DFT results

With HSEsol, we obtain for LuZr<sub>4</sub> (I4/m, No. 87) a calculated band gap of 0.0 eV.
In experiments on unstrained ZnTe (F-43m), the band gap is 2.3 eV (300 K). Calculations on zinc telluride ([001] axis strained uniaxially by +2.4%) with DD-RSH-CAM yield a calculated band gap of 2.3 eV.
With GW (G0W0 from HSE06), we obtain for KInC2O6 (R-3) a calculated band gap of 7.1 eV.
Calculations on Sc4Mo4Sn3Ge (I4mm) (on the lattice of Sc4Nb4Sn3Ge) with HSE12s+SOC yield a calculated band gap of 0.0 eV.